{"formula": "21R-SiC", "sg": "R3m", "case": "Al on C's site, site 3a at 0 0 0.27, in the growth that favours it most", "xc": "r²SCAN with HSE06 band edges", "remark": "further charges may be stable", "formation energy (EF = Eg/2) [eV]": 7.20}